{"compound": "HfAs", "space_group": "R3m", "system": "neutral As vacancy (site 2 of 2), 28 atoms/cell", "method": "HSE06 hybrid DFT", "electronic DOS in a window of about ±0.4 eV centered on the Fermi energy [states/eV per atom]": 0.260}
{"compound": "Ba2Ag4Ga3Al", "space_group": "C222", "system": "neutral Ag vacancy (site 1 of 3), 30-atom cell, μ_i = μ_i(pure element)", "method": "r2SCAN meta-GGA", "formation energy [eV]": 0.78}
{"compound": "MgZrAu6", "space_group": "C2/m", "method": "DFT (PBEsol)", "electronic DOS in a window of about ±0.4 eV centered on the Fermi energy [states/eV per atom]": 0.358}
{"compound": "MgSbAs", "space_group": "Cmc2_1", "method": "r2SCAN meta-GGA", "E_f [eV per atom]": -0.27}